LDA run on PbMgSSe in Pmm2 (remark: doubtful: it includes the strain energy of another functional's geometry) finished: ΔE_f = -0.91 eV atom⁻¹
PBE run on ZrC in P63/mmc finished: density of states within about 0.2 eV of the Fermi energy = 0.286 states/eV per atom
r2SCAN run on Ag2PbGeSe4 in Ama2 finished: ΔE_f = -0.35 eV atom⁻¹
PBE run on MgCl2 in P42/mnm, ε_biax = -2% in the (001) plane finished: strain component in the direction normal to (001) = 1.655 %
EAM (force field) run on CoPt2Ni in P3m1, +3% biaxial strain in the (0001) plane finished: strain energy per atom = 22.04 meV per atom, average in-plane stress (tensile positive) = 8.644 GPa
MACE-MPA-0+D3(BJ) (machine-learned potential) run on AsNbO4 in P-1 finished: volume = 13.7 Å3/atom
PBEsol+SOC run on Al3PAs2 in Imm2, +2% [010] uniaxial strain, lateral dimensions fixed finished: computed band gap E_g = 1.18 eV
r²SCAN+rVV10 run on AgAl in P-6m2 (remark: doubtful: it includes the strain energy of another functional's geometry) finished: ΔE_f = -0.02 eV atom⁻¹
r2SCAN run on ordered Sn0.5Ge0.5 in I-4m2, +2% uniaxial deformation along [110] finished: density of states at the Fermi energy = 0.416 states/eV per atom, mean Fermi velocity ⟨v_F⟩ = 13.16 10⁵ m/s, strain energy per atom = 3.449 meV per atom, longitudinal stress in uniaxial tension (+) or compression (−) = 2.385 GPa
PBE run on Ta3NbTi2C6 in Pm finished: volume = 10.9 Å3/atom
PBE+D3(BJ) run on InPS2Te2 in C2 finished: density = 4.394 g cm⁻³, average nearest-neighbor distance = 2.307 Å, a = 8.576 Å, c = 5.732 Å, conventional unit-cell parameter β = 131.3 deg, average nearest-neighbor distance at the 2-coordinate In site = 2.584 Å
HSE06@PBE run on senarmontite (Sb2O3), ε_biax = +0.5% in the (001) plane finished: computed band gap E_g = 4.07 eV [experiment: unstrained Sb2O3 (senarmontite, Fd-3m): band gap 4.2 eV]